We ran r2SCAN on ZrRhP in Pnma and found that its volume is 15.3 Å³ per atom.
When the (111) surface of W5Pt3 in Cmmm is calculated with r2SCAN, the work function is 4.50 eV.
When an isolated Mn impurity in Zr3Si in P42/n is calculated with r2SCAN, the heat of solution of Mn on Zr's site is 0.60 eV, the heat of solution of Mn on Zr's site at saturation is 0.86 eV, the change of volume by one atom of Mn on Zr's site is -6.7 Å³ and the binding energy of Mn on Zr's site with a vacancy is 0.37 eV.
We ran rev-vdW-DF2 on YGaTe3 in Cmc21 and found that its volume is 33.9 Å³ per atom.
When Ni6AlSi in Fm-3m is calculated with r2SCAN, the calculated band gap is 0.00 eV.
When RbInTe2 in I4/mcm is calculated with r2SCAN, the net moment is 0.00 μB per atom.
We ran r2SCAN on Hf2Se in P63/mmc and found that its shear modulus is 73 GPa and its Young's modulus is 184 GPa.
When the (001) surface of La4YTe7 in C2/m is calculated with r2SCAN (remark: on the second side of (001), with the saddle 0.09 eV below the gas), the barrier to splitting gaseous H2O in r2SCAN is 0.00 eV.